Computed values

Within HSE06+rVV10 on r2SCAN+rVV10 geometries, individual Na atom on a free-standing 1H-MoTe2 membrane with a single-atom Mo vacancy (adsorption geometry, 62-atom sheet under periodic boundary conditions) is found to have an E_HOMO − E_vac (atom side) of -4.46 eV and a lowest unoccupied eigenvalue aligned to the electrostatic vacuum potential on the atom's side of -3.58 eV.

Within RPBE-D3//r2SCAN+rVV10, SiMe3Cl adsorbed on bare Si0.5Ge0.5(100), with buckled dimers (p(2×2)) (coverage 0.82 per nm², reacted: split into SiC3H9 (on Ge) and Cl (on Si), 1 Si-Cl bond opened) (remark: the same calculation in r2SCAN+rVV10 missed its lab check; one random arrangement of the alloy; other products may be lower) is found to have an E_ads for reactive adsorption from the gas phase (negative if exothermic) of -1.62 eV.

Within DD-RSH-CAM, interstitial B in diamond cubic Si (space group Fd-3m) (remark: a lower state may be missing; the guest may have taken a host atom's site; this method missed its lab check) is found to have an E(-1/+1) - E_VBM of 0.92 eV and an E_CBM - E(-1/+1) of 0.16 eV.

Within transition-state theory on r2SCAN+rVV10, the reaction Ti-O + H2O → Ti-OH + H-O of one molecule with one Ti-O bond in SrTiO3 with an amorphous structure (single representative site, bond length 1.87 Å, nearest neighbors 4 O for the attacked Ti and 2 Ti and 2 Sr for the leaving O, whose other bonds lie at 89°, 91° and 136° to the breaking bond) (remark: not checked against measurements; a learned potential made the glass; other bonds change too; the search is unsure in glasses with a metal; includes the molecule's move from another atom, where it may react more easily; rough, as the saddle's unstable mode wasn't resolved; leaves out any barrier to the bond's final parting; a higher saddle may lie on the way; no tunnelling or back reaction) is found to have a log10 of the rate constant in s⁻¹ from the pre-reaction complex at 400 °C of 10.4 and a log10 of the rate constant in s⁻¹ from the pre-reaction complex at 900 °C of 11.5.

C_Si + H near the SiO2/Si(001) interface (d_int = 3.8 Å (in Si, from interface #1)) was studied in HSE06 (remark: one site in one model; not checked against measurements), where its H binding energy at fixed charge state q = 0 (free-atom reference, positive = bound) equals 1.92 eV, its dissociation energy to release a free H atom with the Fermi level at the VBM of Si (positive if bound) equals 1.92 eV, its binding energy referenced to a single H atom in vacuum (Fermi level midway between the Si VBM and CBM, positive for exothermic binding) equals 1.92 eV and its binding energy Eb with respect to a free H atom (EF at the Si CBM, Eb > 0 if bound) equals 2.03 eV.

Within LDA, a 5-layer stack of GaS in AbbA BccB CaaC AbbA BccB stacking (stacking order: bottom → top, anions: uppercase) (remark: not checked against measurements) is found to have a cell parameter a (kept at the isolated-layer value) of 3.532 Å, a potential step (top vacuum minus bottom vacuum) of -91.3 mV and an out-of-plane dipole moment per unit area P_2D (positive upward) of -0.808 pC/m.

a single Co adatom on Cu(111) under 1.5% of biaxial tension was studied in r2SCAN+rVV10, where its nearest-neighbor Cu distance at the saddle point of the minimum-barrier hop equals 2.31 Å, its elevation above the unadsorbed surface's outermost atom at the activated state of the easiest hop equals 1.78 Å, its QTAIM (Bader) charge at the saddle point of the lowest-barrier hop equals 0.19 e and its size of the adatom's Hirshfeld spin moment at the activated state of the easiest hop equals 2.14 μ_B.

Within vdW-DF2, PCl3 adsorbed on Ir(111)-(2×2)-O with 0.25 ML O in fcc hollows (coverage 0.98 per nm², reacted: split into PCl2 (on Ir and O) and Cl (on Ir), 1 P-Cl bond opened) (remark: not checked against measurements; other products may be lower) is found to have an E_ads for reactive adsorption from the gas phase (negative if exothermic) of -2.01 eV.

The reaction O-H* + Hf(NMe2)4 → O-Hf(NMe2)3* + HNMe2 (Hf(NMe2)4 = tetrakis(dimethylamido)hafnium) on disordered RuO2 layer on Ru(0001), with 3.8 OH per nm² (a model of ruthenium's native oxide) (1.57 nm² cell) was studied in RPBE//r2SCAN+rVV10 (remark: r2SCAN+rVV10 missed its lab check on barriers; its electronic state is in doubt; one patch of a glass that a learned potential made), where its apparent barrier (transition state vs. separated reactants) equals -0.44 eV.

The Ge_N defect in β-Si3N4 (most favourable atomic arrangement for each defect charge) was studied in r2SCAN (remark: not checked against measurements), where its lowest principal value of the defect elastic dipole, q = -1, Fermi energy at the valence-band maximum (expansion positive) equals 4.0 eV, its middle eigenvalue of the elastic dipole tensor, charge state -1, EF at the valence band maximum (positive for lattice expansion) equals 24.3 eV and its largest eigenvalue of the defect force-dipole tensor at charge -1, with the Fermi level at the valence band edge (positive when the defect expands the lattice) equals 32.8 eV.

Within ωB97M-V//ωB97X-D3(BJ), the electron-attachment-induced fragmentation of vapor-phase MoF2(OH) into MoF(OH)⁻ and neutral F (remark: not checked against measurements; a ground state's spin is unsure) is found to have a thermochemical reaction threshold ΔE(0 K) of 4.64 eV.

The Co_i defect in ferroelectric orthorhombic ZrO2 was studied in DD-RSH-CAM (remark: a lower state may be missing; less sure for a partly filled d or f shell; this method missed its lab check), where its E(+2/+3) - E_VBM equals 1.66 eV, its E_CBM - E(+2/+3) equals 4.80 eV, its E(+1/+2) - E_VBM equals 4.48 eV, its E_CBM - E(+1/+2) equals 1.99 eV, its E(0/+1) - E_VBM equals 5.35 eV and its E_CBM - E(0/+1) equals 1.12 eV.

the gas-phase dissociative ionization e⁻ + ZnMe(CH2Ph) → ZnMe⁺ + CH2Ph + 2 e⁻ was studied in r2SCAN-D4//ωB97X-D3(BJ) (remark: not checked against measurements), where its thermochemical reaction threshold ΔE(0 K) equals 9.83 eV.

B on the Si site at the (011) twin boundary in MnP-type NiSi (areal solute density 3.01 atoms/nm²) was studied in r2SCAN + Landauer transport (remark: this method missed its lab check on pure metals' clean boundaries; may not be converged), where its increase in resistance-area product over the clean boundary equals 0.060 fΩ m², its Sharvin-corrected specific resistance equals 1.90 fΩ m², its mean electron reflectivity equals 51.7 % and its Landauer G/A equals 0.2722 ×10¹⁵ S/m².

Within r2SCAN+rVV10, wurtzite-type GaN with calcium substituted on 4.17% and silicon on 4.17% of the cation sites (σ = 0, single SQS configuration, Ga44Ca2Si2N48) (remark: not checked against measurements) is found to have an open-circuit longitudinal sound velocity along the c axis of 8.08 km/s.

Within PBEsol, the band of the Si-H stretch of SiH bonded to two C and Si (2 modes per cell) at the reacting site before the step CH3(g) + H* → CH4(g) (at a surface Si atom) on H-covered 3C-SiC(001)-2×1 (in-plane cell area of 1.5 nm²) (remark: not checked against measurements) is found to have an IR intensity per cell from the dynamic dipole normal to the surface of 19 km/mol.